Calculated properties

Compound; System; Method; Remark; ε∞,⊥; High-frequency dielectric constant parallel to the c axis
wurtzite Ga0.75Sc0.25N doped with 4.17% Gd on the cation sites; 0 GPa, Ga34Sc12Gd2N48 quasirandom supercell, single configuration; PBEsol; the same calculation in r2SCAN+rVV10 missed its lab check; 6.29; 6.44
wurtzite Al0.67Sc0.33N doped with 8.33% In on the cation sites; 0 GPa, Al28Sc16In4N48 quasirandom supercell, single configuration; HSE06; the same calculation in r2SCAN+rVV10 missed its lab check; 4.88; 5.11
wurtzite GaN with a Sc cation site fraction of 25% and every dopant column along c fully occupied; no applied stress or strain, modeled with a Ga36Sc12N48 cell; r2SCAN+rVV10; this method missed its lab check; 5.69; 5.77
Sr-Ti co-doped wurtzite AlN with 8.33% Sr and 8.33% Ti on the cation sites; 0 GPa, Al40Sr4Ti4N48 quasirandom supercell, single configuration; PBEsol; the same calculation in r2SCAN+rVV10 missed its lab check; 5.29; 5.59
wurtzite AlN doped with 8.33% Sc on the cation sites; 0 GPa, Al44Sc4N48 quasirandom supercell, single configuration; r2SCAN; the same calculation in r2SCAN+rVV10 missed its lab check; 4.38; 4.58
wurtzite AlN doped with 16.7% In on the cation sites; (0001) growth plane, -1% biaxial strain, disorder represented by a single quasi-random Al40In8N48 supercell; LDA; the same calculation in r2SCAN+rVV10 missed its lab check; 4.84; 5.10
wurtzite Al0.75Sc0.25N doped with 8.33% B on the cation sites; (0001) growth plane, +1% biaxial strain, disorder represented by a single quasi-random Al32Sc12B4N48 supercell; PBEsol; the same calculation in r2SCAN+rVV10 missed its lab check; 5.35; 5.60
wurtzite AlN with Si on 8.33% of the cation sites and C on 8.33% of the anion sites; stress-free, one quasi-random Al44Si4C4N44 cell; r2SCAN+rVV10; this method missed its lab check; 4.38; 4.59
Hf-doped wurtzite Al0.75Sc0.25N with Hf on 6.25% of cation sites and charge-compensating vacancies on 2.08% of cation sites; (0001) growth plane, +2% biaxial strain, disorder represented by a single quasi-random Al32Sc12Hf3N48 supercell; r2SCAN+rVV10; this method missed its lab check; 5.02; 5.37
wurtzite GaN with Lu on 50% of the cation sites; stress-free, one quasi-random Ga24Lu24N48 cell; r2SCAN; the same calculation in r2SCAN+rVV10 missed its lab check; 5.85; 6.07
Zn-Zr co-doped wurtzite AlN with 8.33% Zn and 8.33% Zr on the cation sites; (0001) growth plane, +3% biaxial strain, disorder represented by a single quasi-random Al40Zn4Zr4N48 supercell; LDA; the same calculation in r2SCAN+rVV10 missed its lab check; 5.11; 5.41
wurtzite ZnO doped with 8.33% Ca on the cation sites; 0 GPa, Zn44Ca4O48 quasirandom supercell, single configuration; r2SCAN+rVV10; this method missed its lab check; 4.21; 4.26
P6_3mc ZnO; (0001)-oriented film, +2% biaxial strain; r2SCAN; the same calculation in r2SCAN+rVV10 missed its lab check; 4.39; 4.36
wurtzite AlN doped with 8.33% Y on the cation sites; 0 GPa, Al44Y4N48 quasirandom supercell, single configuration; HSE06; the same calculation in r2SCAN+rVV10 missed its lab check; 4.35; 4.51
wurtzite AlN with Cr on 25% of the cation sites; stress-free, one quasi-random Al36Cr12N48 cell; HSE06; the same calculation in r2SCAN+rVV10 missed its lab check; 6.05; 5.71
Zr-doped wurtzite Al0.75Sc0.25N with Zr on 6.25% of cation sites and charge-compensating vacancies on 2.08% of cation sites; (0001) growth plane, +2% biaxial strain, disorder represented by a single quasi-random Al32Sc12Zr3N48 supercell; r2SCAN+rVV10; this method missed its lab check; 5.08; 5.41
Ca-Hf co-doped wurtzite Al0.67Sc0.33N with 8.33% Ca and 8.33% Hf on the cation sites; 0 GPa, Al24Sc16Hf4Ca4N48 quasirandom supercell, single configuration; HSE06; the same calculation in r2SCAN+rVV10 missed its lab check; 4.99; 5.26
wurtzite GaN doped with 16.7% Y on the cation sites; (0001) growth plane, -3% biaxial strain, disorder represented by a single quasi-random Ga40Y8N48 supercell; LDA; the same calculation in r2SCAN+rVV10 missed its lab check; 6.00; 6.28
wurtzite Al0.75Sc0.25N with 12.5% Be on the cation sublattice compensated by V_N on 4.17% of N sites; 0 GPa, Al30Sc12Be6N46 quasirandom supercell, single configuration; HSE06; the same calculation in r2SCAN+rVV10 missed its lab check; 4.60; 4.79
wurtzite Al0.83Sc0.17N doped with 8.33% Gd on the cation sites; 0 GPa, Al36Sc8Gd4N48 quasirandom supercell, single configuration; r2SCAN; the same calculation in r2SCAN+rVV10 missed its lab check; 4.90; 5.08
wurtzite Al0.67Sc0.33N doped with 8.33% B on the cation sites; (0001) growth plane, -3% biaxial strain, disorder represented by a single quasi-random Al28Sc16B4N48 supercell; LDA; the same calculation in r2SCAN+rVV10 missed its lab check; 5.56; 5.78
wz-ZnO alloyed with S at an anion fraction of 2.08%; no applied stress or strain, modeled with a Zn48O47S cell; PBEsol; the same calculation in r2SCAN+rVV10 missed its lab check; 5.31; 5.37
wurtzite AlN doped with 8.33% Dy on the cation sites; 0 GPa, Al44Dy4N48 quasirandom supercell, single configuration; LDA; the same calculation in r2SCAN+rVV10 missed its lab check; 4.79; 4.98
Mg-Ti co-doped wurtzite AlN with 16.7% Mg and 16.7% Ti on the cation sites; (0001) growth plane, -2% biaxial strain, disorder represented by a single quasi-random Al32Mg8Ti8N48 supercell; r2SCAN+rVV10; this method missed its lab check; 4.93; 5.22